Calculated properties

PET-OMat-S (machine-learned potential) predicts that a neutral vacant beryllium site (12-fold site) in Be12Ta intermetallic (space group #12) (in the beryllium-rich limit, using a cell of 26 atoms) has a ΔEf of 1.6 eV.
r2SCAN+rVV10 gives a sheet of YCI (space group C2/m) (2 layers) an average DOS within approximately ±0.2 eV of the Fermi level of 0.295 states/eV per atom.
PBE+D3(BJ) gives the Ga2Al3P2As3(100) surface (space group #44) (d_slab = 8.0 Å) (remark: doubtful: it includes the strain energy of another functional's geometry) a surface formation energy of 1.0 J/m².
PBEsol gives the CdSnPAs(11-20) surface (space group #160) (d_slab = 8.5 Å) a mean nearest-neighbour distance of 2.547 Å, a film thickness t from the outermost nuclear positions of 7.558 Å and a shortest interatomic contact of 2.515 Å.